Q: What does revPBE give for a bismuth atom occupying a tungsten lattice site (Bi_W) (site 3 of 4) in ordered WSe1.75Te0.25 (Pm, monoclinic) (Bi doping level: 25%) (remark: doubtful)?
A: The net spin moment of the cell is 0.004 μB and the largest spin moment on one atom is 0.001 μB.

Task: estimate the PBE+D3(BJ) result for neutral selenium on the sulfur site (Se_S) (site 2 of 3) in ordered WS1.5Se0.5 (P-3m1, trigonal) (36-atom supercell, referenced to the pure elements).
Answer: formation energy 0.59 eV